Q: What does HSE06 hybrid DFT give for a C-for-O substitution paired with a Sc-for-Hf substitution (C_O–Sc_Hf) in baddeleyite-type HfO2 (charge +1, spin 1, on the O site with 3 Hf at a mean 2.08 Å, about C1 symmetry, nucleus: O with 4 Hf at 2.11 to 2.26 Å, 2.56 Å from the atom with the most spin) (remark: the ground state is unsure)?
A: The isotropic ¹⁷O hyperfine coupling a is -7.61 MHz, the axial ¹⁷O hyperfine coupling b (A∥ = a + 2b) is -2.18 MHz, the net spin on the atom (in its Voronoi cell) is 0.031 electrons, the net s spin on the atom (in its PAW sphere) is 0.002 electrons and the net p spin on the atom (in its PAW sphere) is 0.017 electrons.

Task: estimate the r2SCAN on HSE06 geometries result for interstitial Pt in alpha-Al2O3 (R-3c) (charge +1, spin 1/2, about C1 symmetry, nucleus: O with 4 Al at 1.91 to 2.06 Å and 1 Pt at 2.23 Å, 2.23 Å from the atom with the most spin) (remark: in a test radical the isotropic part was over 25% off the all-electron value).
Answer: isotropic ¹⁷O hyperfine coupling a -69.6 MHz and axial ¹⁷O hyperfine coupling b (A∥ = a + 2b) -14.4 MHz

Task: estimate the HSE06 hybrid DFT result for a Hf-for-Zr substitution paired with a Ti-for-Zr substitution (Hf_Zr–Ti_Zr) in monoclinic O2Zr (charge -2, spin 1, about C1 symmetry, nucleus: O with 2 Zr at 1.98 to 2.06 Å and 1 Ti at 2.15 Å, 2.15 Å from the atom with the most spin).
Answer: isotropic ¹⁷O hyperfine coupling a 3.39 MHz, axial ¹⁷O hyperfine coupling b (A∥ = a + 2b) 0.34 MHz, quadrupole coupling eQVzz/h of ¹⁷O -0.53 MHz, field-gradient asymmetry η 0.67, net spin on the atom (in its Voronoi cell) 0.040 electrons and net s spin on the atom (in its PAW sphere) -0.001 electrons

Task: estimate the r2SCAN on HSE06 geometries result for an Al-for-Zr substitution paired with a N-for-O substitution (Al_Zr–N_O) in HfO4Zr (Pc, #7) (polar orthorhombic phase, Hf and Zr in alternate (001) planes, charge +3, spin 1/2, on the O site with 1 Hf and 2 Zr at a mean 2.11 Å, about C1 symmetry, nucleus: O with 1 N at 1.32 Å, 1 Zr at 2.17 Å and 1 Hf at 2.51 Å, 1.32 Å from the atom with the most spin) (remark: in a test radical the isotropic part was over 25% off the all-electron value).
Answer: isotropic ¹⁷O hyperfine coupling a -33.2 MHz and axial ¹⁷O hyperfine coupling b (A∥ = a + 2b) -40.2 MHz